* Ti6CO2 [P-31m]: r2SCAN+rVV10 electronic DOS in a window of about ±0.2 eV centered on the Fermi energy 0.742 states/eV per atom
* PdNO2F6 [Cmmm]: SOGGA electronic DOS in a window of about ±0.2 eV centered on the Fermi energy 0.637 states/eV per atom, electron spin polarization in an energy window around E_F -62.93 %, largest on-site spin moment 0.372 Bohr magnetons
* ErRu2GeC [Cmcm]: PBEsol electronic DOS in a window of about ±0.2 eV centered on the Fermi energy 1.792 states/eV per atom, electron spin polarization in an energy window around E_F -68.91 %, largest on-site spin moment 2.598 Bohr magnetons
* MgSn3N4 [I4/mmm]: WC electronic DOS in a window of about ±0.2 eV centered on the Fermi energy 0.205 states/eV per atom
* W3Co2Al3 [P-62m]: LDA electronic DOS in a window of about ±0.2 eV centered on the Fermi energy 0.668 states/eV per atom
* BaAu3Cu2 [P6/mmm], on the lattice of BaPt3Cu2: TM electronic DOS in a window of about ±0.2 eV centered on the Fermi energy 0.381 states/eV per atom
* LaAgGa2Al [I-4m2]: PBEsol electronic DOS in a window of about ±0.2 eV centered on the Fermi energy 0.255 states/eV per atom, G_H 53.84 GPa, E_VRH 133.9 GPa, single-crystal elastic constant C11 146.0 GPa, single-crystal elastic constant C12 45.69 GPa, single-crystal elastic constant C13 61.86 GPa
* MgIrLi2 [I4/mmm]: LDA (remark: doubtful) electronic DOS in a window of about ±0.2 eV centered on the Fermi energy 0.432 states/eV per atom, average v_F 4.936 10⁵ m/s
* Nb2SiSTe [P3m1]: rev-vdW-DF2 electronic DOS in a window of about ±0.2 eV centered on the Fermi energy 0.365 states/eV per atom
* Ti4N5 [I4/m], applied [110]–[001] shear of +1.8%: LDA electronic DOS in a window of about ±0.2 eV centered on the Fermi energy 0.236 states/eV per atom
* BaCaScTiO6 [F-43m], in the unit cell of BaSrScTiO6: revTPSS electronic DOS in a window of about ±0.2 eV centered on the Fermi energy 0.577 states/eV per atom
* Zr2TaTe6 [C2/m]: vdW-DF3-opt1 electronic DOS in a window of about ±0.2 eV centered on the Fermi energy 0.478 states/eV per atom
* Mo2WRu4Co [C2/m], under 2.5 GPa pressure: OFR2 electronic DOS in a window of about ±0.2 eV centered on the Fermi energy 0.867 states/eV per atom
* MoAgCl6 [R-3]: r2SCAN electronic DOS in a window of about ±0.2 eV centered on the Fermi energy 0.520 states/eV per atom, electron spin polarization in an energy window around E_F 100 %, largest on-site spin moment 0.891 Bohr magnetons
* B2 cobalt monoaluminide [Pm-3m]: r2SCAN+SOC electronic DOS in a window of about ±0.2 eV centered on the Fermi energy 0.384 states/eV per atom
* SnZrMoSe6 [P3m1]: optPBE-vdW electronic DOS in a window of about ±0.2 eV centered on the Fermi energy 0.263 states/eV per atom
* Sn2GeSi [R3m]: PBEsol electronic DOS in a window of about ±0.2 eV centered on the Fermi energy 0.123 states/eV per atom
* Hf4SiC5 [R3m]: LAK electronic DOS in a window of about ±0.2 eV centered on the Fermi energy 0.493 states/eV per atom
* CoRuCuAl2 [P4mm], applied [001]–[100] shear of +3.6%: r2SCAN electronic DOS in a window of about ±0.2 eV centered on the Fermi energy 0.660 states/eV per atom, strain energy per atom 6.814 meV per atom, shear stress 4.925 GPa
* TiMnFePt [Pmmm], uniaxially strained by -1.2% along [001]: MVS (remark: doubtful) electronic DOS in a window of about ±0.2 eV centered on the Fermi energy 0.561 states/eV per atom, average v_F 2.857 10⁵ m/s, electron spin polarization in an energy window around E_F -81.99 %, largest on-site spin moment 3.414 Bohr magnetons
* Fe2SbO [Imma]: PBEsol electronic DOS in a window of about ±0.2 eV centered on the Fermi energy 1.001 states/eV per atom, largest on-site spin moment 2.288 Bohr magnetons
* Pd4Pt3 [Imm2]: PBEsol electronic DOS in a window of about ±0.2 eV centered on the Fermi energy 1.937 states/eV per atom
* GeSiC [Ima2], at 6 GPa: r2SCAN electronic DOS in a window of about ±0.2 eV centered on the Fermi energy 0.334 states/eV per atom
* Nb2MoTe6 [C2/m]: rev-vdW-DF2 (remark: doubtful) electronic DOS in a window of about ±0.2 eV centered on the Fermi energy 0.372 states/eV per atom
* IrSn [R-3m]: HSE06 electronic DOS in a window of about ±0.2 eV centered on the Fermi energy 0.340 states/eV per atom, average v_F 8.279 10⁵ m/s, energy relative to the P63/mmc phase 325.9 meV per atom
* ScCu2Al3 [P6/mmm], in the unit cell of YCu2Al3: PBEsol+U electronic DOS in a window of about ±0.2 eV centered on the Fermi energy 0.313 states/eV per atom
* Y5LiIn4 [P4/mmm]: OFR2 electronic DOS in a window of about ±0.2 eV centered on the Fermi energy 0.707 states/eV per atom
* Hg2CdTe3 [P-3m1]: LAK electronic DOS in a window of about ±0.2 eV centered on the Fermi energy 0.623 states/eV per atom
* Ta3Nb2Rh [P4/mmm], under biaxial strain of +0.75% in the (001) plane: r2SCAN electronic DOS in a window of about ±0.2 eV centered on the Fermi energy 0.799 states/eV per atom, strain energy per atom 1.732 meV per atom, ⟨σ_∥⟩ (tension positive) 2.330 GPa
* V3Cr3Ge2 [R32]: r2SCAN+rVV10 electronic DOS in a window of about ±0.2 eV centered on the Fermi energy 0.462 states/eV per atom
* vanadium(IV) carbide [Cmcm], in the unit cell of VB: vdW-DF3-opt2 electronic DOS in a window of about ±0.2 eV centered on the Fermi energy 0.798 states/eV per atom, average v_F 3.608 10⁵ m/s
* GeBi2Se4 [R-3m], under biaxial strain of -1.6% in the (0001) plane: OFR2 electronic DOS in a window of about ±0.2 eV centered on the Fermi energy 0.455 states/eV per atom